First-principles data

An interstitial hydrogen atom (H_i) in CoPSe (cobalt phosphoselenide) (Pbca) was studied in HSE, where its (0/+1) CTL above the VBM equals 1.01 eV and its (0/+1) CTL below the CBM equals 0.46 eV.
Sb on Ga's site in CuAu-ordered Ga2SbAs (P-4m2) was studied in DD-RSH-CAM (remark: further charges may be stable), where its (+1/+2) CTL above the VBM equals 0.29 eV, its (+1/+2) CTL below the CBM equals 0.40 eV, its (0/+1) CTL above the VBM equals 0.48 eV and its (0/+1) CTL below the CBM equals 0.21 eV.
Cr on Hf's site in HfZr3O8 (I-42m) was studied in r2SCAN with HSE06 band edges, where its (-2/-1) CTL above the VBM equals 4.72 eV and its (-2/-1) CTL below the CBM equals 1.11 eV.
Mo vacancy in MoN2 (P63/mmc) was studied in HSE, where its (-1/0) CTL above the VBM equals 0.36 eV, its (-1/0) CTL below the CBM equals 1.22 eV, its (-2/-1) CTL above the VBM equals 0.68 eV, its (-2/-1) CTL below the CBM equals 0.90 eV, its (-3/-2) CTL above the VBM equals 1.02 eV and its (-3/-2) CTL below the CBM equals 0.56 eV.
Within HSE, S vacancy in PtS2 (R-3m) is found to have a (0/+1) CTL above the VBM of 0.50 eV, a (0/+1) CTL below the CBM of 1.57 eV, a (-1/0) CTL above the VBM of 1.54 eV, a (-1/0) CTL below the CBM of 0.54 eV, a (-2/-1) CTL above the VBM of 1.98 eV and a (-2/-1) CTL below the CBM of 0.09 eV.
Within HSE, a complex of a missing aluminum atom and strontium on the lanthanum site (V_Al–Sr_La) in rhombohedral lanthanum aluminum oxide (R-3c) (remark: the host may rearrange around Sr_La–v_Al(0); a level of Sr_La–v_Al may be missing) is found to have a (-4/0) CTL above the VBM of 1.35 eV and a (-4/0) CTL below the CBM of 4.11 eV.
A missing magnesium atom (V_Mg) in inverse spinel magnesium orthostannate (Imma) (4c site (0.25, 0.25, 0.25)) was studied in HSE, where its (-2/-1) CTL above the VBM equals 2.02 eV and its (-2/-1) CTL below the CBM equals 2.46 eV.
Within HSE, cobalt on the magnesium site (Co_Mg) in CaMgSi (calcium magnesium silicide) (Pnma) is found to have a (-1/0) CTL above the VBM of 0.01 eV and a (-1/0) CTL below the CBM of 0.29 eV.
O vacancy in Mg2SiO4 (Fd-3m) was studied in r2SCAN with HSE06 band edges, where its (+1/+2) CTL above the VBM equals 2.99 eV and its (+1/+2) CTL below the CBM equals 3.99 eV.
Within r2SCAN with HSE06 band edges, a native barium interstitial (Ba_i) in yavapaiite-type BaGe(PO4)2 (remark: further charges may be stable) is found to have a (0/+2) CTL above the VBM of 4.11 eV and a (0/+2) CTL below the CBM of 2.43 eV.
Within DD-RSH-CAM, a missing oxygen atom (V_O) in TiGe2O6 (C2/c) is found to have a (0/+2) CTL above the VBM of 4.63 eV, a (0/+2) CTL below the CBM of 2.51 eV, a (-1/0) CTL above the VBM of 4.66 eV and a (-1/0) CTL below the CBM of 2.48 eV.
Within r2SCAN with HSE06 band edges, a native barium interstitial (Ba_i) in Ba5SrO6 (C2/m) (remark: further charges may be stable) is found to have a (+1/+2) CTL above the VBM of 3.47 eV and a (+1/+2) CTL below the CBM of 0.01 eV.
Within HSE, carbon on the antimony site (C_Sb) in K6Na3GaSb4 (P6_3/mmc) (6h position, fractional coordinates 0.48, 0.96, 0.25) is found to have a (+1/+2) CTL above the VBM of 0.36 eV, a (+1/+2) CTL below the CBM of 1.02 eV, a (0/+1) CTL above the VBM of 0.57 eV, a (0/+1) CTL below the CBM of 0.81 eV, a (-1/0) CTL above the VBM of 1.13 eV and a (-1/0) CTL below the CBM of 0.24 eV.
A missing gallium atom (V_Ga) in BaSr2GaO4F (I4/mcm) was studied in HSE (remark: further charges may be stable), where its (-1/+1) CTL above the VBM equals 1.82 eV and its (-1/+1) CTL below the CBM equals 3.91 eV.
Within r2SCAN+rVV10 with HSE06 band edges, interstitial Pt in Pt2SnS6 (C2/m) (remark: further charges may be stable) is found to have a (0/+2) CTL above the VBM of 0.97 eV and a (0/+2) CTL below the CBM of 0.96 eV.
Within r2SCAN+rVV10 with HSE06 band edges, Bi vacancy in BiSe2 (C2/m) (remark: further charges may be stable) is found to have a (-1/+1) CTL above the VBM of 0.59 eV and a (-1/+1) CTL below the CBM of 0.20 eV.
F on O's site in Ba4O3 (P-43m) was studied in r2SCAN+rVV10 with HSE06 band edges, where its (0/+1) CTL above the VBM equals 0.29 eV, its (0/+1) CTL below the CBM equals 0.16 eV, its (-1/0) CTL above the VBM equals 0.42 eV and its (-1/0) CTL below the CBM equals 0.03 eV.
Within r2SCAN with HSE06 band edges, carbon on the oxygen site (C_O) in beta-zinc diphosphate (2c site (0, 0, 0.5)) is found to have a (+1/+2) CTL above the VBM of 1.24 eV.
Within HSE, Nd at the Cu position in CuGa2AsTe2 (I-4m2) (remark: further charges may be stable; 4f levels left out) is found to have a (0/+2) CTL above the VBM of 0.63 eV and a (0/+2) CTL below the CBM of 0.31 eV.
N on Sb's site in ZrRhSb (F-43m) was studied in HSE (remark: further charges may be stable), where its (-4/-3) CTL above the VBM equals 1.23 eV and its (-4/-3) CTL below the CBM equals 0.30 eV.
A complex of an oxygen-on-nitrogen antisite defect and carbon on the nitrogen site (O_N–C_N) in Si2N2O (disilicon dinitride oxide) (Cmc2_1) was studied in HSE (remark: C_N–O_N(0) is lower with its parts further apart), where its (0/+1) CTL above the VBM equals 1.83 eV, its (0/+1) CTL below the CBM equals 4.76 eV, its (-2/0) CTL above the VBM equals 5.18 eV and its (-2/0) CTL below the CBM equals 1.41 eV.
Within HSE, an antimony-on-sulfur antisite defect (Sb_S) in YSbS3 (P2_1/m) (2e Wyckoff site, (x, y, z) = (0.46, 0.25, 0.33)) is found to have a (-1/+1) CTL above the VBM of 0.85 eV and a (-1/+1) CTL below the CBM of 0.54 eV.
Within DD-RSH-CAM, a tellurium-on-lead antisite defect (Te_Pb) in altaite (lead(II) telluride) (remark: further charges may be stable) is found to have a (+1/+2) CTL above the VBM of 0.37 eV, a (+1/+2) CTL below the CBM of 0.56 eV, a (-2/+1) CTL above the VBM of 0.44 eV and a (-2/+1) CTL below the CBM of 0.49 eV.
A tungsten-on-lanthanum antisite defect (W_La) in low-temperature La2WO6 (Wyckoff position 4a (0.07, 0.08, 0.92)) was studied in r2SCAN with HSE06 band edges (remark: further charges may be stable), where its (-3/-2) CTL above the VBM equals 4.37 eV and its (-3/-2) CTL below the CBM equals 0.38 eV.